Computed values

crystal & method & remark & result \\
\hline
single Rh adatom on a 1.5% biaxially stretched Rh(111) surface & DFT-PBEsol & functionals disagree on its spin & distance to the nearest Rh atom (at the easiest hop's saddle) 2.38 Å; height above the clean surface's outermost atom (at the easiest hop's saddle) 1.86 Å; Bader charge (at the easiest hop's saddle) 0.01 e; magnitude of its Hirshfeld spin moment (at the easiest hop's saddle) 0.00 μB \\
Mo on Ir(111)-supported pseudomorphic bilayer Rh (one adatom) & DFT-PBEsol & the added element's arrangement is assumed & distance to the nearest Rh atom (at its lowest site) 2.28 Å; height above the clean surface's outermost atom (at its lowest site) 1.59 Å; Bader charge (at its lowest site) 0.71 e; magnitude of its Hirshfeld spin moment (at its lowest site) 0.00 μB; energy in the hcp hollow less that in the fcc hollow -0.200 eV \\